## Ba1 Hf2 O6 Sr1 [Imm2]
DFT-PBEsol results
CBM effective mass: 0.58 m0

## monoclinic Ni<sub>2</sub>Cu<sub>3</sub>Al<sub>3</sub> [C2/m]
PET-OMat-S (machine-learned potential) results
arithmetic mean of the Voigt and Reuss shear moduli: 50.82 GPa
Young's modulus E in the Hill approximation: 133.4 GPa
Voigt-Reuss-Hill Poisson ratio ν<sub>VRH</sub>: 0.313
longitudinal sound velocity v<sub>l</sub> (polycrystalline): 5.393 km s⁻¹
polycrystalline transverse sound velocity: 2.814 km s⁻¹
Debye temperature derived from elastic moduli: 403.0 K

## vacancy-ordered double perovskite Rb<sub>2</sub>TiCl<sub>6</sub> [Fm-3m]
DFT (LDA) results
calculated E<sub>gap</sub>: 2.02 eV

## PtPdSe<sub>2</sub>S<sub>2</sub>, freestanding sheet, biaxial strain ε<sub>∥</sub> = +1.6%
DFT-HSE06 results
calculated minimum direct energy gap: 2.252 eV